{"formula": "In2AlAs2Sb", "sg": "Cm, monoclinic", "case": "(010) face, 8.6 Å thick film", "xc": "DFT (r2SCAN)", "E_vac − E_CBM [eV]": 3.79}
{"formula": "scheelite strontium tungstate", "sg": "I4_1/a, tetragonal", "case": "(101) face, 4.9 Å thick film", "xc": "HISS", "E_vac − E_CBM [eV]": 1.48}
{"formula": "GaAl2N3", "sg": "I-4m2", "case": "(100) surface, 7.8 Å film", "xc": "DFT (PBEsol)", "E_vac − E_CBM [eV]": 3.57}
{"formula": "Al2CO", "sg": "I-42d", "case": "(110) surface, 6.2 Å film", "xc": "DFT (r2SCAN)", "E_vac − E_CBM [eV]": 3.75}
{"formula": "zinc oxide", "sg": "Pnma, orthorhombic", "case": "(001) face, 7.8 Å thick film", "xc": "DFT-LDA", "E_vac − E_CBM [eV]": 4.42, "observed": "ZnO (wurtzite, P63mc): electron affinity = 4.57 eV (298 K)"}
{"formula": "CuBiO3", "case": "(100)-oriented film, around 10 Å in thickness, indices relative to the ordered structure's axes, outermost Bi exchanged for P", "xc": "DFT (r2SCAN)", "remark": "doubtful: the cell isn't fully relaxed", "E_vac − E_CBM [eV]": 6.38}
{"formula": "AlAsSiS", "sg": "P3m1, trigonal", "case": "2D sheet, 2-layer stack", "xc": "HSE06+D3", "remark": "doubtful", "E_vac − E_CBM [eV]": 4.55}
{"formula": "InGa2As2Sb", "sg": "Imm2, orthorhombic", "case": "(100) face, 6.3 Å thick film", "xc": "DFT-LDA", "E_vac − E_CBM [eV]": 4.66}
{"formula": "CaPS3", "case": "Se substituting for P in a sheet, 1 in 6", "xc": "hybrid DFT (HSE06)", "remark": "doubtful: the cell's symmetry or starting geometry may have kept it from a lower structure", "E_vac − E_CBM [eV]": 5.29}
{"formula": "lutetium oxyselenide", "sg": "P6_3/mmc, hexagonal", "case": "(11-20) face, 3.7 Å thick film", "xc": "vdW-DF-cx", "E_vac − E_CBM [eV]": 3.16}
{"formula": "Tl2ZrF6", "sg": "P-3m1, trigonal", "case": "(10-10) face, 21.0 Å thick film", "xc": "DFT (PBEsol)", "E_vac − E_CBM [eV]": 2.26}
{"formula": "barium sulfate", "sg": "Pnma, orthorhombic", "case": "(100) face, 4.4 Å thick film", "xc": "DFT (PBEsol)", "E_vac − E_CBM [eV]": 1.50}
{"formula": "Cd2OSe", "sg": "Pnma, orthorhombic", "case": "(100) face, 15.0 Å thick film", "xc": "HSE03", "E_vac − E_CBM [eV]": 4.56}
{"formula": "layered LiRhO2", "sg": "R-3m, rhombohedral", "case": "(11-20) face, 7.6 Å thick film", "xc": "hybrid DFT (HSE06)", "E_vac − E_CBM [eV]": 4.04}
{"formula": "In5P4As", "sg": "I-4, tetragonal", "case": "(100) face, 9.3 Å thick film", "xc": "AM05", "E_vac − E_CBM [eV]": 3.27}
{"formula": "TiGeO4", "sg": "I-4m2, tetragonal", "case": "(100) face, 9.3 Å thick film", "xc": "r²SCAN+SOC", "E_vac − E_CBM [eV]": 4.34}
{"formula": "LaIrSbO6", "sg": "P312", "case": "(11-20) surface, 5.3 Å film", "xc": "hybrid DFT (HSE06)", "E_vac − E_CBM [eV]": 4.56}
{"formula": "BaMoF6", "sg": "R-3m", "case": "(11-20) surface, 7.5 Å film", "xc": "r²SCAN+D3(BJ)-ATM", "E_vac − E_CBM [eV]": 4.87}
{"formula": "NaAlSe2", "sg": "I4/mcm, tetragonal", "case": "(100) face, 11.3 Å thick film", "xc": "hybrid DFT (HSE06)", "E_vac − E_CBM [eV]": 3.43}
{"formula": "Cd2Zn3S2Se3", "sg": "Imm2, orthorhombic", "case": "(100) face, 6.0 Å thick film", "xc": "DFT (r2SCAN)", "E_vac − E_CBM [eV]": 3.78}
{"formula": "CsK2Br3", "sg": "Immm, orthorhombic", "case": "(010) face, 6.9 Å thick film", "xc": "DFT (r2SCAN)", "E_vac − E_CBM [eV]": 0.98}
{"formula": "zirconium trisulfide", "sg": "P2_1/m, monoclinic", "case": "2D sheet, 1L", "xc": "rev-vdW-DF2", "E_vac − E_CBM [eV]": 5.05}
{"formula": "CuSe2Cl", "sg": "P2_1/c, monoclinic", "case": "2D sheet, 3-layer stack", "xc": "HSE06+D3(BJ)", "E_vac − E_CBM [eV]": 4.79}
{"formula": "Sn4PtS9Se", "sg": "Cm, monoclinic", "case": "2D sheet, 1L", "xc": "r²SCAN+D3(BJ)", "remark": "doubtful", "E_vac − E_CBM [eV]": 4.91}